Calculated properties

We ran r2SCAN on CaEuAu2In4 intermetallic (Amm2, #38) and found that its average Bader volume of Ca is 15.0 Å³, its average Bader volume of Eu is 21.0 Å³, its average Bader volume of Au is 28.2 Å³ and its average Bader volume of In is 25.1 Å³. We ran r2SCAN on Eu5Pb3 intermetallic (I4/mcm, #140) and found that its average Bader volume of Eu is 25.1 Å³ and its average Bader volume of Pb is 48.0 Å³. We ran r2SCAN on YbNi2Si2 (I4/mmm) and found that its average Bader volume of Yb is 14.5 Å³, its average Bader volume of Ni is 13.9 Å³ and its average Bader volume of Si is 15.5 Å³. When Y2Ti2O7 (Cmc21) is calculated with r2SCAN, the average Bader volume of Y is 12.6 Å³, the average Bader volume of Ti is 7.0 Å³ and the average Bader volume of O is 13.0 Å³.